Calculated properties

## MnNiSe3 (R-3), (0001) surface, 10.5 Å film
PBEsol+DMFT results
largest lasting moment of a d shell in the paramagnet: 3.027 μB
largest instantaneous moment of a d shell: 3.298 μB

## La₂Cu₉Mn₃P₇ (#174)
PBEsol+DMFT results
remark: not the ground state
largest lasting moment of a d shell in the paramagnet: 3.703 μB
largest instantaneous moment of a d shell: 3.818 μB

## Heusler TiCo₂Ga, Sc on the Ti site (Sc_Ti), 1 in 8
PBEsol+DMFT results
largest lasting moment of a d shell in the paramagnet: 0.346 μB
largest instantaneous moment of a d shell: 1.577 μB

## Co5Ag2Cu (P3m1)
PBEsol+DMFT results
largest lasting moment of a d shell in the paramagnet: 1.361 μB
largest instantaneous moment of a d shell: 1.780 μB

## MoAl₅ (#15), Ag on the Al site (Ag_Al) (next to 10 Al and 2 Mo), 1 in 30
PBEsol+DMFT results
largest lasting moment of a d shell in the paramagnet: 0.085 μB
largest instantaneous moment of a d shell: 1.729 μB

## Ba₂CuP₂O₈, (001)-oriented film, about 13 Å thick, with Se for the outermost O
PBEsol+DMFT results
largest lasting moment of a d shell in the paramagnet: 0.905 μB
largest instantaneous moment of a d shell: 0.968 μB

## Ti₄CrAlC₂ (#187)
PBEsol+DMFT results
largest lasting moment of a d shell in the paramagnet: 2.862 μB
largest instantaneous moment of a d shell: 3.353 μB

## Hf₂ZrTi₅N₈ (#160), Cr on the Ti site (Cr_Ti) (site 4 of 5), 6.67% Cr
PBEsol+DMFT results
largest lasting moment of a d shell in the paramagnet: 1.672 μB
largest instantaneous moment of a d shell: 2.310 μB

## NbWCrN₃ (#8), neutral Cr-on-Nb antisite defect (Cr_Nb), 24-atom cell
PBEsol+DMFT results
largest lasting moment of a d shell in the paramagnet: 3.436 μB
largest instantaneous moment of a d shell: 3.627 μB

## Pd₄Ag₃ (#139), (001) surface, 14.0 Å film
PBEsol+DMFT results
largest lasting moment of a d shell in the paramagnet: 0.053 μB
largest instantaneous moment of a d shell: 0.632 μB
mass enhancement of the quasiparticles: 1.097

## LaMoO4 (C2/c), S substituting for O (4-fold site), 1 in 16
PBEsol+DMFT results
largest lasting moment of a d shell in the paramagnet: 0.868 μB
largest instantaneous moment of a d shell: 1.672 μB

## ScFe₄Al₈ (#139)
PBEsol+DMFT results
largest lasting moment of a d shell in the paramagnet: 0.941 μB
largest instantaneous moment of a d shell: 1.896 μB

## Mn2Ni4Zn3 (C2/m)
PBEsol+DMFT results
largest lasting moment of a d shell in the paramagnet: 3.264 μB
largest instantaneous moment of a d shell: 3.453 μB

## WMo₂Co₂ (#107), (110) surface, 10.9 Å film
PBEsol+DMFT results
largest lasting moment of a d shell in the paramagnet: 0.704 μB
largest instantaneous moment of a d shell: 1.837 μB
mass enhancement of the quasiparticles: 1.703

## YMn₂B₂ (#139)
PBEsol+DMFT results
largest lasting moment of a d shell in the paramagnet: 1.088 μB
largest instantaneous moment of a d shell: 2.206 μB

## CoPd₂PtNi₈B₄ (#8)
PBEsol+DMFT results
largest lasting moment of a d shell in the paramagnet: 1.005 μB
largest instantaneous moment of a d shell: 1.658 μB
mass enhancement of the quasiparticles: 1.778

## A15 V₃Ir
PBEsol+DMFT results
largest lasting moment of a d shell in the paramagnet: 0.169 μB
largest instantaneous moment of a d shell: 1.851 μB

## LaRuGe₃ (#107), neutral La monovacancy (V_La), 25-atom cell
PBEsol+DMFT results
largest lasting moment of a d shell in the paramagnet: 0.080 μB
largest instantaneous moment of a d shell: 1.454 μB

## Cr3Si-type V₃Ge
PBEsol+DMFT results
largest lasting moment of a d shell in the paramagnet: 0.305 μB
largest instantaneous moment of a d shell: 1.886 μB

## VCrPd14 (P4/mmm), neutral Pd vacancy (site 2 of 5), 32-atom cell
PBEsol+DMFT results
largest lasting moment of a d shell in the paramagnet: 4.128 μB
largest instantaneous moment of a d shell: 4.251 μB

## MoSi2-type Cr₂Al, Mo on the Cr site (Mo_Cr), 25% Mo
PBEsol+DMFT results
largest lasting moment of a d shell in the paramagnet: 0.382 μB
largest instantaneous moment of a d shell: 2.042 μB

## CrMnSb₂O₈ (#65), (010) surface, 9.9 Å film
PBEsol+DMFT results
remark: not the ground state
largest lasting moment of a d shell in the paramagnet: 3.921 μB
largest instantaneous moment of a d shell: 3.990 μB

## Mn2Fe3Al3 (Immm)
PBEsol+DMFT results
largest lasting moment of a d shell in the paramagnet: 0.623 μB
largest instantaneous moment of a d shell: 2.117 μB
mass enhancement of the quasiparticles: 1.586

## V2AlF9 (P-3m1)
PBEsol+DMFT results
largest lasting moment of a d shell in the paramagnet: 1.965 μB
largest instantaneous moment of a d shell: 2.081 μB